Computed values

Task: estimate the r²SCAN result for S migration by the interstitial mechanism in zinc-blende GaP in F-43m (path: the lowest for long-range travel, charge 0) (remark: not checked against measurements).
Answer: diffusion barrier 0.85 eV, migration volume ΔV_m = ∂E_m/∂P 2.5 Å^3, biaxial strain sensitivity of the activation energy for migration, (001) plane, tension positive, signed minimum over orientations -45 meV/%, highest slope of migration energy vs. tensile biaxial strain in the (001) plane among hop orientations 43 meV/%, minimum strain derivative of the migration barrier over orientations, uniaxial stress along [110] (tensile strain positive) -39 meV/% and largest (most positive) strain coefficient of the migration energy among orientations, under uniaxial tension along [110] 82 meV/%